When the transition state of the gas-phase protolysis Rh(C2H4)2Cp + CH3CH2OH → Rh(CH3CH2O)(C2H4)2 + CpH (singlet pathway) is calculated with ωB97X-D3(BJ), the Rh-C distance (breaking bond) is 2.39 Å, the Mayer bond order of the breaking Rh–C bond is 0.64, the H-O distance (breaking bond) is 1.44 Å, the Mayer bond order of the breaking H–O bond is 0.22, the interatomic distance R(Rh-O) of the incipient bond is 2.03 Å and the forming-bond Rh-O Mayer BO is 0.46.

We ran ωB97X-D3(BJ) on the transition state of the gas-phase protolysis Rh(CH2CHCHCH2)Cp + HCl → Rh(CH2CHCHCH2)Cl + CpH (singlet pathway) and found that its Rh-C distance (breaking bond) is 2.24 Å, its Mayer bond order of the breaking Rh–C bond is 1.07, its H-Cl distance (breaking bond) is 1.34 Å, its Mayer bond order of the breaking H–Cl bond is 0.79, its interatomic distance R(Rh-Cl) of the incipient bond is 2.64 Å and its forming-bond Rh-Cl Mayer BO is 0.31.